{"compound": "Nb5Zr2", "space_group": "R-3m, rhombohedral", "method": "SevenNet-l3i5 (machine-learned potential)", "remark": "doubtful: it relaxed to a cell whose proportions differ from the given one's by over 8%", "lowest optical phonon at the zone centre (negative if imaginary) [cm⁻¹]": 92.82}
{"compound": "AgInTiZr", "space_group": "P4mm, tetragonal", "method": "PBEsol", "lowest optical phonon at the zone centre (negative if imaginary) [cm⁻¹]": 97.08, "resistivity from phonons at 300 K (in the basal plane) [μΩ cm]": 25.02, "resistivity from phonons at 300 K (along c) [μΩ cm]": 44.70, "electron-phonon coupling constant λ": 0.392, "electrons' mean free path at 300 K [nm]": 5.361}
{"compound": "Pb2S3Se3Ti", "space_group": "P3m1, trigonal", "method": "rVV10", "lowest optical phonon at the zone centre (negative if imaginary) [cm⁻¹]": -33.88}
{"compound": "Mo3PtRh2", "space_group": "P-6m2, hexagonal", "system": "at the lattice parameters of Mo3Rh2Ni", "method": "MACE-MPA-0 (machine-learned potential)", "lowest optical phonon at the zone centre (negative if imaginary) [cm⁻¹]": 71.40}